Simulation summary

[DFT (PBEsol)] Sn4CuAu3 (space group #164), uniaxial [1-100] strain of +1.6%: average Poisson strain = -0.630 %
[DFT (PBE)] LaSbRu2O6 (space group R3): a-axis lattice constant = 5.720 Å, cell parameter along the c axis = 13.15 Å, density ρ = 7.472 g/cm³, mean nearest-neighbour distance = 2.107 Å